First-principles data

Crystal & Space group & Case & Theory & Remark & Result \\
\hline
ordered Cs0.5Rb0.5BrCl2 & P-3m1, No. 164 & 3/3 superlattice & PBEsol & - & E_f -1.19 eV/atom \\
copper thallium indium selenide Cu2TlInSe4 & I-4, No. 82 & 1/1 superlattice & PBEsol & - & electronic density of states near the Fermi level (within about 0.4 eV) 0.161 states/eV per atom \\
Zr-Ta-Co compound ZrTaCo & Fmmm, No. 69 & - & r2SCAN & - & average volume per atom 16.5 Å³ per atom \\
AlSiP & P3m1 & - & HSE06 & - & hole effective mass (harmonic mean over directions) 0.297 m_0 \\
RhSbS & P213, No. 198 & - & PBEsol & - & hole effective mass (harmonic mean over directions) 0.399 m_0 \\
Cr-Co-Rh compound Cr4CoRh & Pmma, No. 51 & 2/2 superlattice & PBEsol+DMFT & - & largest long-lived d-shell local moment in the paramagnetic state 0.462 μ_B; largest equal-time local magnetic moment of any d shell 1.938 μ_B; quasiparticle mass renormalisation 1.432 \\
chromium iron nitride Cr3Fe3N2 & P312, No. 149 & 2/2 superlattice & MACE-MPA-0 (machine-learned potential) & - & average volume per atom 10.0 Å³ per atom \\
Nb2Fe & I4/mcm & - & r2SCAN & - & E_f 0.10 eV/atom \\
cesium lutetium scandium telluride Cs2LuScTe4 & R-3m, No. 166 & 1/1 superlattice & PET-OMat-S+D3(BJ) (machine-learned potential) & - & average volume per atom 36.0 Å³ per atom \\
Sc3BiSbTe & P2/c, No. 13 & 2/2 superlattice & r2SCAN & - & density 6.299 g/cm^3; nearest-neighbor distance averaged over all atoms 2.926 Å; a-axis length 10.28 Å; cell length b 8.388 Å; lattice constant c 7.256 Å; β (conventional cell) 90.06 degrees \\
NbSeS & R3m, No. 160 & 1/1 superlattice & PBEsol+DMFT & - & theoretical E_gap 0.00 eV \\
ordered Na2Si0.5Ge0.5O3 & Cm, No. 8 & 2/2 superlattice & LDA & - & hole effective mass (harmonic mean over directions) 4.103 m_0 \\
Ta2WTi & P4/mmm & - & HSE06 & - & K_0 192 GPa \\
Nb-Al-Pt compound Nb2Al3Pt3 & Pmmm, No. 47 & 1/1 superlattice & SCAN+rVV10 & doubtful: it includes the strain energy of another functional's geometry & E_f -0.78 eV/atom \\
MnCu4ZnAl2 & P4/mmm & - & vdW-DF-cx & - & net magnetization 0.39 μB/atom \\
BiSbNb2O8 & Cm, No. 8 & 1/1 superlattice & WC & doubtful & hole effective mass (harmonic mean over directions) 2.180 m_0 \\
titanium antimonide Ti3Sb & Cmcm, No. 63 & - & r2SCAN & - & optical reflectivity at a wavelength of 589 nm 54.43 %; refractive index n (λ = 589 nm) 2.842; k (589 nm) 3.192; refractive index n (λ = 193 nm) 1.827; k (193 nm) 2.276 \\
lutetium bismuth oxide Lu2BiO2 & I4/mmm, No. 139 & - & mBEEF & - & k (589 nm) 0.353; refractive index n (λ = 193 nm) 1.191; k (193 nm) 1.697 \\
MnSeS & P3m1, No. 156 & 3/3 superlattice & r2SCAN+rVV10 & - & density 4.694 g/cm^3; nearest-neighbor distance averaged over all atoms 2.407 Å; a-axis length 3.454 Å; lattice constant c 17.05 Å; average distance from S to its 3 nearest neighbors 2.360 Å; average distance from Se to its 3 nearest neighbors 2.467 Å \\
Ca-Mg-Cu compound CaMgCu2 & P4/mmm, No. 123 & - & PBEsol & - & E_f -0.02 eV/atom \\
zirconium niobium carbide ZrNbC & P-3m1, No. 164 & 2/2 superlattice & RPA@r2SCAN & - & E_f -0.61 eV/atom \\
Ag-Pd-Sn compound Ag5Pd5Sn2 & Pmma, No. 51 & 2/2 superlattice & r2SCAN & - & E_f -0.20 eV/atom \\
Nb-Ta-Ti-Mo compound Nb3TaTiMo2 & R3m, No. 160 & 1/1 superlattice & PET-OMat-S (machine-learned potential) & - & VRH shear modulus G 31.03 GPa; E_Hill 88.00 GPa; highest Gamma-point phonon wavenumber of the calculated cell 226.3 cm^-1; isotropic Poisson ratio (VRH) 0.418; longitudinal wave velocity of the polycrystalline aggregate 4.789 km/s; S-wave velocity of the polycrystalline material 1.797 km/s \\
cobalt palladium boride CoPdB2 & P21/c, No. 14 & 2/2 superlattice & AM05 & - & electronic density of states near the Fermi level (within about 0.4 eV) 0.468 states/eV per atom \\
Ca2MoSeO8 & P2/c, No. 13 & 2/2 superlattice & PET-OMat-S+D3(BJ) (machine-learned potential) & - & VRH shear modulus G 40.05 GPa; E_Hill 103.4 GPa; isotropic Poisson ratio (VRH) 0.291; longitudinal wave velocity of the polycrystalline aggregate 5.726 km/s; S-wave velocity of the polycrystalline material 3.110 km/s; Debye temperature (elastic) 441.6 K \\
ordered AlSe0.5S0.5 & Cmme, No. 67 & 2/2 superlattice & HSE06 & - & E_f -0.71 eV/atom \\
ordered CuAsSe0.5S0.5 & Pmc21, No. 26 & 1/1 superlattice & MACE-MPA-0 (machine-learned potential) & - & average volume per atom 21.1 Å³ per atom \\
Mg2Ga2S5 & - & sheet, two layers, parallel, S over Ga & MS0 & - & CBM depth below vacuum 3.75 eV \\
AgPtB & P-3m1 & 4 + 4 superlattice & PET-OMat-S (machine-learned potential) & - & average volume per atom 13.6 Å³ per atom \\
SrY2Se2S2 & P2, No. 3 & 2/2 superlattice & r2SCAN & - & average volume per atom 28.8 Å³ per atom \\
lanthanum yttrium tantalum oxide LaYTa2O8 & P2, No. 3 & 1/1 superlattice & r2SCAN-L & - & hole effective mass (harmonic mean over directions) 2.301 m_0 \\
Ni2Pd2Au & Pmmm & 1 + 1 superlattice & MACE-MPA-0 (machine-learned potential) & - & K_0 155 GPa \\